Calculated properties

When TiRhAg2 in I4/mmm (at 1.5 GPa) is calculated with PET-OMat-S (machine-learned potential), the lowest Γ-point phonon frequency excluding acoustic modes (imaginary reported as negative) is 96.85 cm-1.

When AlB2P3 in P3m1 is calculated with PBEsol, the lowest Γ-point phonon frequency excluding acoustic modes (imaginary reported as negative) is 109.2 cm-1.

We ran SevenNet-l3i5 (machine-learned potential) on MnCo3 in R-3m and found that its lowest Γ-point phonon frequency excluding acoustic modes (imaginary reported as negative) is 98.53 cm-1.

When ZrCdAg2 in I-4m2 is calculated with PET-OMAD-S (machine-learned potential), the lowest Γ-point phonon frequency excluding acoustic modes (imaginary reported as negative) is 115.5 cm-1.

When Li2GeMoN4 in I-4 is calculated with HSE06, the lowest Γ-point phonon frequency excluding acoustic modes (imaginary reported as negative) is 249.0 cm-1.

When Ru3HgSiGe in I4/mmm is calculated with r2SCAN, the lowest Γ-point phonon frequency excluding acoustic modes (imaginary reported as negative) is 25.20 cm-1.

When Hf3ScTi4As4 in I4mm (on the lattice of Hf3ScTi4P4) is calculated with PBEsol, the lowest Γ-point phonon frequency excluding acoustic modes (imaginary reported as negative) is 106.8 cm-1.

We ran PET-MAD-S 1.6 (machine-learned potential) on KNa2VO4 in I-42m (at 2.5 GPa) and found that its lowest Γ-point phonon frequency excluding acoustic modes (imaginary reported as negative) is 148.4 cm-1.